We ran GGA-PBE on tetragonal WMoC(100) in I-4m2, #119 (8.6 Å thick) and found that its surface energy is 2.23 J m⁻².

When trigonal CuInO2(11-20) in P3m1, #156 (3.5 Å thick) is calculated with r²SCAN, the surface energy is 0.60 J m⁻².

We ran LDA on rhombohedral CaMgS2(10-10) in R-3m, #166 (6.7 Å thick) and found that its surface energy is 1.25 J m⁻².

We ran PW91 on monoclinic SnGeO4(010) in P2_1/c, #14 (9.3 Å thick) (remark: doubtful: it includes the strain energy of another functional's geometry) and found that its surface energy is 0.90 J m⁻².

We ran GGA-PBE on the (10-11) surface of Mo2N in R-3m (9.8 Å film) (remark: doubtful: it includes the strain energy of another functional's geometry) and found that its surface energy is 2.27 J m⁻².

We ran r²SCAN on the (100) surface of LiC in Immm (10.9 Å film) and found that its surface energy is 0.58 J m⁻².

When rhombohedral Cd2Zn3S5(11-20) in R3m, #160 (5.9 Å thick) is calculated with PBEsol+D3(BJ), the surface energy is 0.76 J m⁻².

We ran PBE+D3 on the (110) surface of CsKF2 in P4/mmm (8.8 Å film) and found that its surface energy is 0.25 J m⁻².

When orthorhombic La3Pb7(100) in Cmmm, #65 (9.5 Å thick) is calculated with r²SCAN, the surface energy is 0.67 J m⁻².

We ran MACE-MPA-0+D3(BJ) (machine-learned potential) on alpha-Ga2O3(0001) (6.7 Å thick) and found that its surface energy is 1.27 J m⁻².

We ran GGA-PBE on hexagonal TaN(10-10) in P-62m, #189 (7.5 Å thick) (remark: doubtful: it includes the strain energy of another functional's geometry) and found that its surface energy is 2.79 J m⁻².

We ran LDA on orthorhombic GaAl2Sb3(010) in Imm2, #44 (6.5 Å thick) (remark: doubtful: it includes the strain energy of another functional's geometry) and found that its surface energy is 0.78 J m⁻².

We ran GGA-PBEsol on the (11-20) surface of α-NaAlO2 in R-3m (8.6 Å film) and found that its surface energy is 1.52 J m⁻².

When the (111) surface of AuGa2 in Fm-3m (3.6 Å film) is calculated with PBE+D3(BJ) (remark: doubtful: it includes the strain energy of another functional's geometry), the surface energy is 0.89 J m⁻².

When the (100) face of VO2(B) in C2/m, #12 (11.5 Å thick) is calculated with GGA-PBE, the surface energy is 0.73 J m⁻².

When the (001) face of karrooite (MgTi2O5) (10.0 Å thick) is calculated with GGA-PBE (remark: doubtful: it includes the strain energy of another functional's geometry), the surface energy is 1.07 J m⁻².